* shorted MIM capacitor with a wurtzite AlN(0001) dielectric and Pt(111) electrodes, 8 cation planes thick, fcc Pt strained to fit the film, abrupt single-domain model, with 1/3 N removed and 1/3 O added for each outermost cation at its top interface, polarized toward the top interface: TASK on r²SCAN+rVV10 geometries (remark: not checked against measurements; an electrode reconstructed) out-of-plane electric field in the film (negative if it opposes the polarization) -5.1 MV/cm
* short-circuited Rh(111)/Hf0.5Zr0.5O2(111)/Rh(111) capacitor with the film in the ferroelectric Pca2_1 phase, 6 cation planes thick, ordered alloy, fcc Rh strained to fit the film, abrupt single-domain model, polarization counted from cubic fluorite, with 1/2 O added and 1/2 H added for each outermost cation at its top interface, polarized away from the top interface: r²SCAN+rVV10 (remark: not checked against measurements) out-of-plane electric field in the film (negative if it opposes the polarization) -0.4 MV/cm
* a shorted capacitor of wurtzite Ga0.67Sc0.33N (0001) between Mo(110) electrodes, 8 cation planes thick, ordered alloy with zigzag chains of the rarer cation, bcc Mo strained to fit the film, single domain: r²SCAN+rVV10 (remark: not checked against measurements; the electrode is strained by up to 5.2%; an interface reacted) out-of-plane electric field in the film (negative if it opposes the polarization) 0.7 MV/cm
* a shorted capacitor of polar (Pca21) Hf0.5Zr0.5O2 (001) between W(110) electrodes, 8 cation planes thick, ordered alloy, bcc W strained to fit the film, abrupt single-domain model, polarization counted from cubic fluorite, with Mo in place of all the outermost cations and 1 O added for each outermost cation at its top interface, polarized toward the top interface: PBEsol on r²SCAN+rVV10 geometries (remark: not checked against measurements) out-of-plane electric field in the film (negative if it opposes the polarization) 3.3 MV/cm
* shorted MIM capacitor with a wurtzite Al0.67Sc0.33N(0001) dielectric and Mo(110) electrodes, 8 cation planes thick, ordered alloy with zigzag chains of the rarer cation, at -2% biaxial strain, bcc Mo strained to fit the film, abrupt single-domain model: LDA on r²SCAN+rVV10 geometries (remark: not checked against measurements; the electrode is strained by up to 6.3%) out-of-plane electric field in the film (negative if it opposes the polarization) 3.2 MV/cm
* short-circuited Ir(111)/Hf0.5Zr0.5O2(111)/Ir(111) capacitor with the film in the ferroelectric Pca2_1 phase, 6 cation planes thick, ordered alloy, fcc Ir strained to fit the film, abrupt single-domain model, polarization counted from cubic fluorite, with 1 O removed for each outermost cation at its top interface, polarized away from the top interface: RPBE on r²SCAN+rVV10 geometries (remark: not checked against measurements) out-of-plane electric field in the film (negative if it opposes the polarization) 3.4 MV/cm
* FE PbTiO3 (tetragonal, P4mm, (001) orientation) between the Ru-terminated faces of two RuAl(001) electrodes shorted together, 16 cation planes thick, ending in TiO2 below and PbO above, CsCl-type RuAl strained to fit the film, abrupt single-domain model, polarized away from the top interface: r²SCAN+rVV10 (remark: not checked against measurements; the electrode is strained by up to 8.0%; carriers spilled into the film in r2SCAN+rVV10, so barriers and fields reflect a pinned band edge, not the interface) out-of-plane electric field in the film (negative if it opposes the polarization) -1.8 MV/cm
* ferroelectric Pca2_1 Hf0.5Zr0.5O2(001) film sandwiched between Ta-terminated TaN(111) electrodes under short-circuit conditions, 10 cation layers, ordered alloy, rock-salt TaN strained to match the film, abrupt interfaces, single domain, polarization referenced to cubic fluorite: r²SCAN+rVV10 (remark: not checked against measurements; an electrode reconstructed) out-of-plane electric field in the film (negative if it opposes the polarization) 3.5 MV/cm
* shorted capacitor of wurtzite Al0.67Sc0.33N (0001) on Mo(110) and under Al(111), 8 cation planes thick, ordered alloy with zigzag chains of the rarer cation, bcc Mo and fcc Al strained to fit the film, abrupt single-domain model, polarized toward the top interface: r²SCAN+rVV10 (remark: not checked against measurements) out-of-plane electric field in the film (negative if it opposes the polarization) 0.5 MV/cm
* short-circuited CoSi2(001)/Hf0.5Zr0.5O2(001)/CoSi2(001) capacitor with a ferroelectric Pca2_1 film and Si-terminated electrodes, abrupt-interface monodomain model, ordered alloy, film thickness of 10 cation sheets, CoSi2 in the fluorite structure epitaxially strained to the film, P vs. cubic fluorite: TASK on r²SCAN+rVV10 geometries (remark: not checked against measurements; the electrode is strained by up to 5.1%) out-of-plane electric field in the film (negative if it opposes the polarization) 0.2 MV/cm
* short-circuited NiAl(110)/ZrO2(001)/NiAl(110) capacitor with a ferroelectric Pca2_1 film, single-domain slab with 8 cation planes, NiAl in the CsCl structure strained to fit it, atomically abrupt interfaces, polarization measured from the cubic fluorite structure: r²SCAN+rVV10 (remark: not checked against measurements; the electrode is strained by up to 7.8%; an electrode reconstructed) out-of-plane electric field in the film (negative if it opposes the polarization) -1.4 MV/cm
* a shorted capacitor of polar (Pca21) ZrO2 (001) between Zr-ended ZrN(111) electrodes, 8 cation planes thick, rock-salt ZrN strained to fit the film, abrupt single-domain model, polarization counted from cubic fluorite: RPBE on r²SCAN+rVV10 geometries (remark: not checked against measurements; the electrode is strained by up to 6.2%; a band edge is near the Fermi level in r2SCAN+rVV10, so carriers may spill into the film) out-of-plane electric field in the film (negative if it opposes the polarization) -3.1 MV/cm
* short-circuited Pd(111)/Pca2_1-ZrO2(001)/Pd(111) heterostructure, single-domain slab with 8 cation planes, fcc palladium strained to fit it, atomically abrupt interfaces, polarization measured from the cubic fluorite structure: TASK on r²SCAN+rVV10 geometries (remark: not checked against measurements; the electrode is strained by up to 5.9%) out-of-plane electric field in the film (negative if it opposes the polarization) 4.0 MV/cm
* tetragonal P4mm BaTiO3(001) ferroelectric capacitor with Cr(001) electrodes under short-circuit boundary conditions, 17-cation-layer film, TiO2 termination, bcc-Cr strained to the film lattice, abrupt monodomain model: self-consistent HSE06 on r²SCAN+rVV10 geometries (remark: not checked against measurements; sensitive to spin; carriers spilled into the film in r2SCAN+rVV10, so barriers and fields reflect a pinned band edge, not the interface; a hybrid is unreliable in the metal) out-of-plane electric field in the film (negative if it opposes the polarization) -2.4 MV/cm
* tetragonal PbTiO3(001) film (space group P4mm) between two short-circuited SrO-terminated SrRuO3(001) electrodes, film of 17 cation layers ending in TiO2, SrRuO3 (cubic perovskite) electrodes matched to the film's in-plane lattice, ideal abrupt monodomain model, Nb substituted for every terminal cation at the top interface, polarized toward the bottom interface: TASK on r²SCAN+rVV10 geometries (remark: not checked against measurements; sensitive to the k-mesh; carriers spilled into the film in r2SCAN+rVV10, so barriers and fields reflect a pinned band edge, not the interface) out-of-plane electric field in the film (negative if it opposes the polarization) -1.7 MV/cm
* wurtzite-phase ZnO(0001) film with top and bottom CoAl(110) electrodes shorted together, 8 cation planes thick, CsCl-type CoAl strained to fit the film, single domain: RPBE on r²SCAN+rVV10 geometries (remark: not checked against measurements; an interface reacted; carriers spilled into the film in r2SCAN+rVV10, so barriers and fields reflect a pinned band edge, not the interface) out-of-plane electric field in the film (negative if it opposes the polarization) 5.9 MV/cm
* WZ AlN(0001) between (0001)-oriented ruthenium plates with no voltage across them, 8 cation planes thick, hcp Ru strained to fit the film, abrupt single-domain model, with 1/3 H added for each outermost cation at its top interface, polarized toward the top interface: PBEsol on r²SCAN+rVV10 geometries (remark: not checked against measurements) out-of-plane electric field in the film (negative if it opposes the polarization) 0.8 MV/cm
* a shorted capacitor of wurtzite ZnO (0001) between NiAl(110) electrodes, 8 cation planes thick, CsCl-type NiAl strained to fit the film, abrupt single-domain model: RPBE on r²SCAN+rVV10 geometries (remark: not checked against measurements; carriers spilled into the film in r2SCAN+rVV10, so barriers and fields reflect a pinned band edge, not the interface) out-of-plane electric field in the film (negative if it opposes the polarization) 5.4 MV/cm
* ferroelectric Pca2_1 ZrO2(001) film sandwiched between Ti-terminated TiN(111) electrodes under short-circuit conditions, 8 cation planes thick, rock-salt TiN strained to fit the film, abrupt single-domain model, polarization counted from cubic fluorite, with 1/2 F added for each outermost cation at its top interface, polarized toward the top interface: RPBE on r²SCAN+rVV10 geometries (remark: not checked against measurements) out-of-plane electric field in the film (negative if it opposes the polarization) 0.0 MV/cm
* short-circuited RuAl(110)/Hf0.5Zr0.5O2(001)/RuAl(110) capacitor with a ferroelectric Pca2_1 film, 8 cation planes, ordered alloy, CsCl-type RuAl matched to film, abrupt, single domain, P from cubic fluorite, H added at 1/2 per outermost cation at the top interface, polarized toward the top interface: RPBE on r²SCAN+rVV10 geometries (remark: not checked against measurements) out-of-plane electric field in the film (negative if it opposes the polarization) 1.6 MV/cm
* ferroelectric Pca2_1 Hf0.5Zr0.5O2(001) film sandwiched between N-terminated TiN(111) electrodes under short-circuit conditions, thickness 8 cation planes, ordered alloy, NaCl-type TiN strained to the film, abrupt single-domain model, cubic fluorite as the polarization reference, top interface with 1/2 additional O per outermost cation, polarization up (toward the top): RPBE on r²SCAN+rVV10 geometries (remark: not checked against measurements; an electrode reconstructed) out-of-plane electric field in the film (negative if it opposes the polarization) 2.3 MV/cm
* a shorted capacitor of wurtzite ZnO (0001) between Ti-ended TiC(111) electrodes, 8 cation planes thick, rock-salt TiC strained to fit the film, single domain: PBEsol on r²SCAN+rVV10 geometries (remark: not checked against measurements; the electrode is strained by up to 5.7%; an interface reacted; sensitive to the k-mesh; a band edge is near the Fermi level in r2SCAN+rVV10, so carriers may spill into the film) out-of-plane electric field in the film (negative if it opposes the polarization) 7.7 MV/cm
* Al(001) top electrode / P4mm BaTiO3(001) / SrO-terminated SrRuO3(001) bottom electrode stack under short-circuit conditions, film 17 cation planes thick, TiO2-terminated, cubic perovskite SrRuO3 and fcc Al both strained to fit the film, abrupt interfaces and a single domain, polarized downward: LDA on r²SCAN+rVV10 geometries (remark: not checked against measurements; an electrode reconstructed; sensitive to spin; carriers spilled into the film in r2SCAN+rVV10, so barriers and fields reflect a pinned band edge, not the interface) out-of-plane electric field in the film (negative if it opposes the polarization) 1.0 MV/cm
* Ir(001) top electrode / P4mm BaTiO3(001) / SrO-terminated SrRuO3(001) bottom electrode stack under short-circuit conditions, 17-cation-plane film with TiO2 terminations, cubic-perovskite SrRuO3 and fcc Ir matched to the film in-plane lattice, sharp interfaces, single domain, P pointing toward the bottom interface after spontaneously switching from the opposite state: r²SCAN+rVV10 (remark: not checked against measurements; sensitive to spin; a band edge is near the Fermi level in r2SCAN+rVV10, so carriers may spill into the film) out-of-plane electric field in the film (negative if it opposes the polarization) -0.8 MV/cm
* short-circuited RuAl(110)/HfO2(001)/RuAl(110) capacitor with a ferroelectric Pca2_1 film, single-domain slab with 8 cation planes, RuAl in the CsCl structure strained to fit it, atomically abrupt interfaces, polarization measured from the cubic fluorite structure: LDA on r²SCAN+rVV10 geometries (remark: not checked against measurements) out-of-plane electric field in the film (negative if it opposes the polarization) 3.6 MV/cm
* a shorted capacitor of polar (Pca21) HfO2 (001) between W(110) electrodes, 8 cation planes thick, bcc W strained to fit the film, abrupt single-domain model, polarization counted from cubic fluorite, with 1 O removed for each outermost cation at its top interface, polarized toward the top interface: RPBE on r²SCAN+rVV10 geometries (remark: not checked against measurements) out-of-plane electric field in the film (negative if it opposes the polarization) -4.9 MV/cm
* Au(001) top electrode / P4mm BaTiO3(001) / SrO-terminated SrRuO3(001) bottom electrode stack under short-circuit conditions, 17-cation-plane film with TiO2 terminations, cubic-perovskite SrRuO3 and fcc Au matched to the film in-plane lattice, sharp interfaces, single domain, P pointing toward the bottom interface after spontaneously switching from the opposite state: PBEsol on r²SCAN+rVV10 geometries (remark: not checked against measurements; sensitive to the k-mesh; a band edge is near the Fermi level in r2SCAN+rVV10, so carriers may spill into the film) out-of-plane electric field in the film (negative if it opposes the polarization) -0.3 MV/cm
* short-circuited Ru(0001)/Pca2_1-Hf0.5Zr0.5O2(111)/Ru(0001) heterostructure, N = 6 cation planes, ordered solid solution, hcp Ru coherently strained to the film, abrupt single-domain slab, P measured from cubic Fm-3m fluorite, one monolayer of W in place of the top electrode's first plane, polarized toward the top interface: TASK on r²SCAN+rVV10 geometries (remark: not checked against measurements; the film became distorted at an interface) out-of-plane electric field in the film (negative if it opposes the polarization) -4.0 MV/cm
* WZ ZnO(0001) between (0001)-oriented rhenium plates with no voltage across them, 8-cation-plane film, A3 (hcp) Re strained to the film's in-plane lattice, single domain: RPBE on r²SCAN+rVV10 geometries (remark: not checked against measurements; an interface reacted; a band edge is near the Fermi level in r2SCAN+rVV10, so carriers may spill into the film) out-of-plane electric field in the film (negative if it opposes the polarization) 4.2 MV/cm
* ferroelectric Pca2_1 Hf0.5Zr0.5O2(001) film sandwiched between Mo-terminated MoN(0001) electrodes under short-circuit conditions, tFE = 8 cation layers, ordered alloy, MoN (NiAs type) strained to match the FE, single domain, abrupt electrode/FE interfaces, P = 0 for cubic fluorite: RPBE on r²SCAN+rVV10 geometries (remark: not checked against measurements; the electrode is strained by up to 8.1%) out-of-plane electric field in the film (negative if it opposes the polarization) 5.3 MV/cm
* short-circuited Pt(111)/Hf0.5Zr0.5O2(111)/Pt(111) capacitor with the film in the ferroelectric Pca2_1 phase, 6 cation planes thick, ordered alloy, fcc Pt strained to fit the film, abrupt single-domain model, polarization counted from cubic fluorite, with 1 O added for each outermost cation at its top interface, polarized toward the top interface: LDA on r²SCAN+rVV10 geometries (remark: not checked against measurements; an electrode reconstructed) out-of-plane electric field in the film (negative if it opposes the polarization) 4.4 MV/cm
* tetragonal P4mm PbZr0.5Ti0.5O3(001) ferroelectric capacitor with Ni(001) electrodes under short-circuit boundary conditions, 16 cation planes thick, ending in (Zr,Ti)O2 below and PbO above, ordered alloy, fcc Ni strained to fit the film, single domain, polarized toward the top interface: RPBE on r²SCAN+rVV10 geometries (remark: not checked against measurements) out-of-plane electric field in the film (negative if it opposes the polarization) -1.3 MV/cm